crystal  space group  case  theory  remark  result
clean RuAl(110) surface  -  surface Ru atom (bonded to H, 6 Al and 4 Ru, and to Si of the adsorbate; 0.1 Å above the adsorbate-free surface's top heavy atom; one of 2 alike) beside reacted SiH3 (split into SiH (on Ru) and 2 × H (on Ru)), surface coverage 1.00 nm⁻²  RPBE ΔSCF on r2SCAN+rVV10 geometries  its lab check passed, but had no case like this; other products may be lower  core-level Ru 3d5/2 binding-energy shift (relative to the substrate's own line) 0.37 eV
polar o-HfO2 co-doped on the cation sublattice with La (6.25%) and Ta (6.25%)  -  unstressed, one Hf28La2Ta2O64 SQS, uniform polarization inversion, SA-type oxygen displacement across the cation planes, Pbcm structure on the path  HSE06 on r2SCAN+rVV10 geometries  not checked against measurements  switching barrier 178.9 meV per formula unit
V2B3  Cmcm, no. 63  J ∥ [10-1] on (111), single crystal, Fuchs-Sondheimer-type diffuse surfaces with p = 0  r2SCAN + a Boltzmann size-effect model  not checked against measurements; its bulk resistivity comes from a calculation that missed its lab check  square-wire resistivity at 295 K (5 nm wide) 25.6 μΩ cm; square-wire resistivity at 295 K (10 nm wide) 18.6 μΩ cm; square-wire resistivity at 295 K (20 nm wide) 15.0 μΩ cm
SiHF3* dissociation to SiHF2* + F* at the (110) surface of molybdenum  -  -  optB88-vdW//rev-vdW-DF2  not checked against measurements  reaction energy (each species adsorbed separately) -1.16 eV
γ-MoNi3  -  with lattice parameters ordered a < b  r2SCAN + Boltzmann transport  this method missed its lab check  electron mean free path at 295 K, as ρλ over the phonon-limited resistivity (along a) 4.41 nm; electron mean free path at 295 K, as ρλ over the phonon-limited resistivity (along b) 4.89 nm; electron mean free path at 295 K, as ρλ over the phonon-limited resistivity (along c) 4.79 nm; current-weighted electron mean free path at 295 K (along a) 5.26 nm; current-weighted electron mean free path at 295 K (along b) 5.31 nm; current-weighted electron mean free path at 295 K (along c) 5.95 nm
TiSi2  Fddd  Co on Ti's site  RPBE on r2SCAN geometries  not checked against measurements  solution energy (against bulk Co and bulk Ti) 1.70 eV
InGaZnO4  P2/m, no. 10  aluminum-on-zinc substitution paired with a zinc vacancy defect, Ga/Zn order: rows, net charge: 0, spin: 1/2, symmetry: ~C1  PBEsol on HSE06 geometries  this charge is never the stable one  net spin on all the Al atoms 0.00 electrons; net spin on all the Ga atoms -0.01 electrons; net spin on all the In atoms 0.00 electrons; net spin on all the O atoms 0.98 electrons; net spin on all the Zn atoms 0.04 electrons
zircon-type ZrSiO4  -  sodium at an interstitial site, lowest-energy structure on the migration pathway  r2SCAN meta-GGA  not checked against measurements  lowest principal value of the elastic dipole (positive if it expands the crystal) (charge +1, Fermi level at the valence band top) 3.3 eV; middle principal value of the elastic dipole (positive if it expands the crystal) (charge +1, Fermi level at the valence band top) 10.6 eV; highest principal value of the elastic dipole (positive if it expands the crystal) (charge +1, Fermi level at the valence band top) 16.7 eV